DFT results

We ran PBEsol on beta-PbO2 ((001) plane strained biaxially by +2%) and found that its computed bandgap energy is 0.0 eV. In the lab, unstrained PbO2 (β, P42/mnm) shows an optical gap of 1.7 eV.

We ran M06-SX on Zr3ReAl3Si2 (P-62m, No. 189) ([0001] axis strained uniaxially by +3%) and found that its computed bandgap energy is 0.0 eV.

We ran HSE06+D3(BJ) on C16H22O8 (P-1, No. 2) (at a pressure of 2 GPa) (remark: doubtful: the cell isn't fully relaxed) and found that its computed bandgap energy is 3.8 eV.

When MnV2B4 (Immm) (on the lattice of MnFe2B4) is calculated with r²SCAN+rVV10, the computed bandgap energy is 0.0 eV.

We ran HSE12 on Rh5Al3 (Cmmm, No. 65) and found that its computed bandgap energy is 0.0 eV.

When Sc4CoGa3 (Pmm2) is calculated with PBEsol, the computed bandgap energy is 0.0 eV.

We ran PBEsol on Zr8W (I4/mmm, No. 139) ((001) plane strained biaxially by +1%) and found that its computed bandgap energy is 0.0 eV.

When Pb2Sn2SeS3 (Cmmm) (-0.5% uniaxial strain along [001]) is calculated with optB88-vdW, the computed bandgap energy is 0.0 eV.

When Ti5Co2 (C2/c, No. 15) (at a pressure of 5 GPa) is calculated with HSEsol, the computed bandgap energy is 0.0 eV.

We ran r²SCAN-L on PtPd2Cu9 (P4/mmm) (-3% uniaxial strain along [100]) and found that its computed bandgap energy is 0.0 eV.

When Hf2ZrSnS8 (P2, No. 3) is calculated with r²SCAN+D3(BJ), the computed bandgap energy is 0.6 eV.

When PdSiS (Pca21, No. 29) is calculated with r²SCAN, the computed bandgap energy is 0.6 eV.

When Sn4SiCGe4 (P1) (+0.5% biaxial strain in the (001) plane) is calculated with HSE06, the computed bandgap energy is 0.3 eV.

We ran revPBE0 on RbYIn2Br6 (R3) (+1.6% biaxial strain in the (10-10) plane) and found that its computed bandgap energy is 4.8 eV.

We ran PBEsol+DMFT on CaNi3CuB (P6/mmm, No. 191) and found that its computed bandgap energy is 0.0 eV.

When Ir2AgZn5 (I4/mmm) (+1% uniaxial strain along [100]) is calculated with MS0, the computed bandgap energy is 0.0 eV.